Computed values

Y-substituted m-phase ZrO₂ (P21/c) with an Y cation fraction of 6.25% and a compensating O-vacancy fraction of 1.56%, εxx = εyy = -1% referred to the polar phase's (001) plane, this phase's own lowest-energy orientation, one SQS realization, Zr₃₀Y₂O₆₃ | HSE06 on r²SCAN+rVV10 geometries (remark: not checked against measurements) | HOMO energy relative to the polar Pca2_1 film, anion-aligned -0.12 eV | ΔE_CBM vs polar Pca21 film (anion alignment) 0.23 eV
non-polar orthorhombic (Pbcn) Hf0.5Zr0.5O2, clamped to the polar phase's (001) plane at 0% biaxial strain, in its own lowest orientation, one quasi-random Hf16Zr16O64 cell | HSE06 on r²SCAN+rVV10 geometries (remark: not checked against measurements) | HOMO energy relative to the polar Pca2_1 film, anion-aligned -0.37 eV | ΔE_CBM vs polar Pca21 film (anion alignment) 0.09 eV
antipolar orthorhombic (Pbca) Hf0.5Zr0.5O2 with Sc on 6.25% of the cation sites and compensating vacancies on 1.56% of the O sites, clamped to the polar phase's (111) plane at +3% biaxial strain, in its own lowest orientation, one quasi-random Hf15Zr15Sc2O63 cell | HSE06 on r²SCAN+rVV10 geometries (remark: not checked against measurements) | HOMO energy relative to the polar Pca2_1 film, anion-aligned -0.03 eV | ΔE_CBM vs polar Pca21 film (anion alignment) 0.13 eV
Ce:HfO₂ in the non-polar Pbcn phase, 6.25% Ce on cation sites, εxx = εyy = +2% referred to the polar phase's (001) plane, this phase's own lowest-energy orientation, one SQS realization, Hf₃₀Ce₂O₆₄ | HSE06 on r²SCAN+rVV10 geometries (remark: not checked against measurements) | HOMO energy relative to the polar Pca2_1 film, anion-aligned -0.16 eV | ΔE_CBM vs polar Pca21 film (anion alignment) -0.21 eV
polar Pca2₁ HfO₂ containing Sr on 3.12% of cation sites together with compensating O-site vacancies on 1.56% of O sites, εxx = εyy = -1% referred to the polar phase's (001) plane, this phase's own lowest-energy orientation, one SQS realization, Hf₃₁SrO₆₃ | HSE06 on r²SCAN+rVV10 geometries (remark: not checked against measurements) | HOMO energy relative to the polar Pca2_1 film, anion-aligned 0.00 eV | ΔE_CBM vs polar Pca21 film (anion alignment) 0.00 eV
polar orthorhombic (Pca21) ZrO2 with Mg on 3.12% of the cation sites and compensating vacancies on 1.56% of the O sites, clamped to the polar phase's (001) plane at +1% biaxial strain, in its own lowest orientation, one quasi-random Zr31MgO63 cell | HSE06 on r²SCAN+rVV10 geometries (remark: not checked against measurements) | HOMO energy relative to the polar Pca2_1 film, anion-aligned -0.01 eV | ΔE_CBM vs polar Pca21 film (anion alignment) 0.03 eV
monoclinic P21/c ZrO₂ co-doped with Y (6.25%) and Ta (6.25%) on the cation sublattice, εxx = εyy = +2% referred to the polar phase's (001) plane, this phase's own lowest-energy orientation, one SQS realization, Zr₂₈Y₂Ta₂O₆₄ | HSE06 on r²SCAN+rVV10 geometries (remark: not checked against measurements) | HOMO energy relative to the polar Pca2_1 film, anion-aligned 0.05 eV | ΔE_CBM vs polar Pca21 film (anion alignment) -0.13 eV
Ti-doped tetragonal ZrO₂ (P42/nmc) with 6.25% of the cation sites substituted, εxx = εyy = -1% referred to the polar phase's (111) plane, this phase's own lowest-energy orientation, one SQS realization, Zr₃₀Ti₂O₆₄ | HSE06 on r²SCAN+rVV10 geometries (remark: not checked against measurements) | HOMO energy relative to the polar Pca2_1 film, anion-aligned -0.13 eV | ΔE_CBM vs polar Pca21 film (anion alignment) 0.27 eV
antipolar orthorhombic (Pbca) ZrO2 with Ce on 6.25% of the cation sites, clamped to the polar phase's (111) plane at -1% biaxial strain, in its own lowest orientation, one quasi-random Zr30Ce2O64 cell | HSE06 on r²SCAN+rVV10 geometries (remark: not checked against measurements) | HOMO energy relative to the polar Pca2_1 film, anion-aligned -0.13 eV | ΔE_CBM vs polar Pca21 film (anion alignment) 0.04 eV
Gd-doped antipolar orthorhombic Pbca ZrO₂ with 6.25% Gd on the cation sites and 1.56% charge-compensating O vacancies on the O sites, εxx = εyy = -2% referred to the polar phase's (001) plane, this phase's own lowest-energy orientation, one SQS realization, Zr₃₀Gd₂O₆₃ | HSE06 on r²SCAN+rVV10 geometries (remark: not checked against measurements; 4f levels left out) | HOMO energy relative to the polar Pca2_1 film, anion-aligned -0.16 eV | ΔE_CBM vs polar Pca21 film (anion alignment) -0.34 eV
Al-doped antipolar orthorhombic Pbca Hf₀.₅Zr₀.₅O₂ with 6.25% Al on the cation sites and 1.56% charge-compensating O vacancies on the O sites, εxx = εyy = +2% referred to the polar phase's (111) plane, this phase's own lowest-energy orientation, one SQS realization, Hf₁₅Zr₁₅Al₂O₆₃ | HSE06 on r²SCAN+rVV10 geometries (remark: not checked against measurements) | HOMO energy relative to the polar Pca2_1 film, anion-aligned -0.05 eV | ΔE_CBM vs polar Pca21 film (anion alignment) 0.25 eV
polar Pca2₁ ZrO₂ containing Ba on 3.12% of cation sites together with compensating O-site vacancies on 1.56% of O sites, εxx = εyy = +1% referred to the polar phase's (111) plane, this phase's own lowest-energy orientation, one SQS realization, Zr₃₁BaO₆₃ | HSE06 on r²SCAN+rVV10 geometries (remark: not checked against measurements) | HOMO energy relative to the polar Pca2_1 film, anion-aligned 0.00 eV | ΔE_CBM vs polar Pca21 film (anion alignment) 0.00 eV
Mg-substituted m-phase HfO₂ (P21/c) with a Mg cation fraction of 3.12% and a compensating O-vacancy fraction of 1.56%, εxx = εyy = +3% referred to the polar phase's (001) plane, this phase's own lowest-energy orientation, one SQS realization, Hf₃₁MgO₆₃ | HSE06 on r²SCAN+rVV10 geometries (remark: not checked against measurements) | HOMO energy relative to the polar Pca2_1 film, anion-aligned 0.06 eV | ΔE_CBM vs polar Pca21 film (anion alignment) 0.33 eV
Hf₀.₅Zr₀.₅O₂ (Pca2₁) doped with Ti at 6.25% of the cation sublattice, εxx = εyy = -2% referred to the polar phase's (111) plane, this phase's own lowest-energy orientation, one SQS realization, Hf₁₅Zr₁₅Ti₂O₆₄ | HSE06 on r²SCAN+rVV10 geometries (remark: not checked against measurements) | HOMO energy relative to the polar Pca2_1 film, anion-aligned 0.00 eV | ΔE_CBM vs polar Pca21 film (anion alignment) 0.00 eV
Ca-substituted m-phase HfO₂ (P21/c) with a Ca cation fraction of 3.12% and a compensating O-vacancy fraction of 1.56%, εxx = εyy = -1% referred to the polar phase's (001) plane, this phase's own lowest-energy orientation, one SQS realization, Hf₃₁CaO₆₃ | HSE06 on r²SCAN+rVV10 geometries (remark: not checked against measurements) | HOMO energy relative to the polar Pca2_1 film, anion-aligned -0.06 eV | ΔE_CBM vs polar Pca21 film (anion alignment) 0.15 eV
Ge-doped tetragonal Hf₀.₅Zr₀.₅O₂ (P42/nmc) with 6.25% of the cation sites substituted, εxx = εyy = -1% referred to the polar phase's (111) plane, this phase's own lowest-energy orientation, one SQS realization, Hf₁₅Zr₁₅Ge₂O₆₄ | HSE06 on r²SCAN+rVV10 geometries (remark: not checked against measurements; the tetragonal cell is distorted, and is tetragonal only on average) | HOMO energy relative to the polar Pca2_1 film, anion-aligned -0.12 eV | ΔE_CBM vs polar Pca21 film (anion alignment) 0.24 eV